Computed values

crystal & space group & method & r2SCAN E$_{g}$ w/o SOC [eV] \\
\hline
CsRb3Cd2Pb2 & Pm & r2SCAN & 0.34 \\
RbMgBrCl2 & P4/mmm & r2SCAN & 4.64 \\
Ag$_{2}$HgSe$_{3}$SiTe & Cm, #8 & r2SCAN & 0.32 \\
C6H7IO3 & P21 & r2SCAN & 2.79 \\
Al$_{2}$PSb & I$\bar{4}$2d, #122 & r2SCAN & 1.50 \\
K$_{2}$RaSnTe$_{4}$ & I$\bar{4}$2m, #121 & r2SCAN & 1.15 \\
BaO$_{2}$Pb$_{2}$S & P2$_{1}$/m, #11 & r2SCAN & 2.65 \\
As$_{3}$Mg$_{4}$NaO$_{12}$ & I$\bar{4}$2d, #122 & r2SCAN & 4.38 \\